- RhNiAl$_{2}$ (P4/mmm, No. 123), (110) face, 10.4 Å thick: PBEsol density of states within about 0.2 eV of the Fermi level 0.467 states/eV per atom